{"compound": "ZrHf2SSe5", "space_group": "P3m1", "system": "Nb(Hf) (site 1 of 2), 1 in 14", "method": "r2SCAN+rVV10", "net spin magnetic moment per cell [μ_B]": 1, "largest single-site spin moment (m_max) [μ_B]": 0.501}
{"compound": "(001)-oriented rock-salt MgO surface", "system": "6.3 Å film", "lab value": "MgO (Fm-3m): electron affinity 1.2 eV", "method": "r²SCAN", "electron affinity χ [eV]": 1.3}